## AgTaO3 (space group Cmcm)
r2SCAN+rVV10 results
net magnetic moment μ: 0.00 μB per atom

## YTh2As3 (space group #139)
DFT-r2SCAN results
net magnetic moment μ: 0.00 μB per atom

## CrF3 (space group R-3c)
DFT-PBE results
net magnetic moment μ: 0.00 μB per atom

## CaMnCl4 (space group #88)
r2SCAN+U results
net magnetic moment μ: 0.00 μB per atom

## (H3O)Cl (space group #160)
DFT-PBE results
net magnetic moment μ: 0.00 μB per atom

## CePd4Al4 (space group #129)
DFT-r2SCAN results
net magnetic moment μ: 0.00 μB per atom

## EuPtSn (space group #62)
DFT-r2SCAN results
net magnetic moment μ: 0.00 μB per atom

## IrSi3P3 (space group #8)
r2SCAN+rVV10 results
net magnetic moment μ: 0.00 μB per atom

## PbFe2F6 (space group Fddd)
PBE+U results
net magnetic moment μ: 0.00 μB per atom

## Na2CdSe2 (space group #60)
r2SCAN+rVV10 results
net magnetic moment μ: 0.00 μB per atom

## UMn2C (space group P4/nmm)
r2SCAN+rVV10 results
net magnetic moment μ: 0.55 μB per atom

## Os2Be (space group #62)
DFT-r2SCAN results
net magnetic moment μ: 0.00 μB per atom

## Cs2S2 (space group #71)
DFT-r2SCAN results
net magnetic moment μ: 0.00 μB per atom

## ErAs (space group #194)
DFT-r2SCAN results
remark: 4f moments left out
net magnetic moment μ: 0.00 μB per atom

## Li2PbMnS4 (space group #121)
DFT-r2SCAN results
net magnetic moment μ: 0.38 μB per atom

## CaSnBr4 (space group #12)
r2SCAN+rVV10 results
net magnetic moment μ: 0.00 μB per atom

## Y3NiAl3Ge2 (space group #189)
DFT-PBE results
net magnetic moment μ: 0.00 μB per atom

## Li6O3(O2)5 (space group #6)
DFT-r2SCAN results
remark: the magnetic order is undecided
net magnetic moment μ: 0.32 μB per atom

## PbICl (space group #62)
rev-vdW-DF2 results
net magnetic moment μ: 0.00 μB per atom

## Cr3O2 (space group #12)
r2SCAN+U results
net magnetic moment μ: 0.00 μB per atom

## TlAlSe2 (space group #140)
HSEsol results
net magnetic moment μ: 0.00 μB per atom

## NaCuSe (space group P4/nmm)
DFT-HSE06 results
net magnetic moment μ: 0.00 μB per atom

## GeReF8 (space group #20)
DFT-r2SCAN results
net magnetic moment μ: 0.00 μB per atom

## AgNO3 (space group I-4)
r2SCAN+rVV10 results
net magnetic moment μ: 0.00 μB per atom